When Zn2Si2P3Bi (C2) is calculated with PET-OMat-S (machine-learned potential), the atomic volume is 22 Å3/atom.

When Ag2 As2 Ba1 Mg1 O8 (P$\bar{3}$) is calculated with N12, the G$_{Hill}$ is 38.31 GPa, the Young's modulus E in the Hill approximation is 100.7 GPa, the C$_{11}$ is 160.3 GPa, the C$_{12}$ is 82.43 GPa and the C$_{13}$ is 50.49 GPa.

When Bi1 La4 Mg4 O2 P3 (Amm2) is calculated with PBEsol, the atomic volume is 20 Å3/atom.

We ran SevenNet-0 (machine-learned potential) on Al7 As3 N1 P3 (R3m) and found that its atomic volume is 20 Å3/atom.

We ran SevenNet-0 (machine-learned potential) on Al1 N1 Zr3 (Cmcm) (ε$_{biax}$ = -0.8% in the (010) plane) and found that its atomic volume is 18 Å3/atom.

We ran PBEsol+SOC on C1 N2 O2 Sm2 (P$\bar{3}$m1) and found that its density of states N(E) averaged over approximately E$_F$ ± 0.2 eV is 1.810 states/eV per atom, its maximum site-projected spin moment is 4.963 μ_B and its largest orbital moment magnitude on any atom is 1.971 μ_B.

When Co4 Ir2 Ta1 Ti1 (Pmm2) is calculated with BEEF-vdW, the density of states N(E) averaged over approximately E$_F$ ± 0.2 eV is 1.028 states/eV per atom, the spin polarisation of the electronic states near the Fermi level is -27.02 % and the maximum site-projected spin moment is 1.169 μ_B.

When S2 Sc2 Se1 (R$\bar{3}$m) is calculated with SCAN, the calculated energy gap is 2.1 eV.

When Hf6 Pb2 Rh1 (P$\bar{6}$2m) is calculated with r2SCAN-L, the density of states N(E) averaged over approximately E$_F$ ± 0.2 eV is 0.761 states/eV per atom.

When Mo1 S6 Se2 Ti3 (C2/m) is calculated with PET-MAD-S 1.6 (machine-learned potential), the atomic volume is 20 Å3/atom.

We ran HSE06 on Ba2PtCuSb2 (P-6m2) and found that its C$_{33}$ is 75.91 GPa, its C$_{44}$ is 25.79 GPa, its isotropic Poisson ratio (VRH) is 0.285, its longitudinal sound speed in the polycrystalline material is 3.534 km/s, its polycrystalline shear wave velocity is 1.939 km/s and its θ$_D$ from elastic constants is 207.9 K.

When Nb1 V4 (R$\bar{3}$m) is calculated with LDA, the density of states N(E) averaged over approximately E$_F$ ± 0.2 eV is 1.736 states/eV per atom.

We ran LDA on La4SnPbO10 (P2/m) (+1.5% uniaxial strain along [010]) and found that its calculated energy gap is 1.3 eV.

When Ba3In2O5Se (P4/mmm) is calculated with PBEsol, the bulk elastic modulus is 80 GPa.

When Cu1 Pd12 Sn3 (P4/mmm) is calculated with MACE-MPA-0 (machine-learned potential), the atomic volume is 16 Å3/atom.

We ran PBEsol on Cu1 Pt7 (Fm$\bar{3}$m) (ε$_{biax}$ = +3% in the (001) plane, all other strains zero) and found that its density of states N(E) averaged over approximately E$_F$ ± 0.2 eV is 1.333 states/eV per atom, its strain energy E$_s$ is 41.37 meV per atom and its average of the two in-plane principal stresses (tension taken as positive) is 15.02 GPa.

We ran r2SCAN+D3(BJ) on HfZrO6 (Pm) (remark: doubtful) and found that its electron effective mass is 1.02 mₑ.

When Hg1 Ir1 S4 (P2/m) is calculated with PBEsol, the atomic volume is 19 Å3/atom.

We ran rVV10 on Ge1 Se3 Sn2 Te1 (P1) (ordered P1 structure with 42% unlike-atom pairs) and found that its density of states N(E) averaged over approximately E$_F$ ± 0.4 eV is 0.366 states/eV per atom.

We ran PBEsol on Al3 Ir3 Ti2 (R$\bar{3}$m) and found that its atomic volume is 15 Å3/atom.

When Ca2 In1 La1 Si1 (I4mm) (ε$_{biax}$ = -0.5% in the (001) plane) is calculated with HSE06, the density of states N(E) averaged over approximately E$_F$ ± 0.2 eV is 0.710 states/eV per atom.

We ran r2SCAN+rVV10 on Re2Pt2Se5Te3 (P3m1) (remark: doubtful) and found that its formation enthalpy is -0.1 eV atom⁻¹.

When Ag1 As2 Au1 Ca2 (Pmmn) is calculated with r2SCAN, the energy relative to the ordered P$\bar{6}$m2 structure is 2.597 meV per atom.

We ran HSE06 on Hg2 Mg1 Te6 Zn3 (C2) (ε$_{biax}$ = -1.6% in the (001) plane) and found that its lattice constant a is 6.203 Å, its length of lattice vector b is 18.80 Å, its c is 6.446 Å, its theoretical density is 6.131 g/cm3, its mean distance to the closest neighbouring atom is 2.694 Å and its shortest Hg nearest-neighbour distance is 2.815 Å.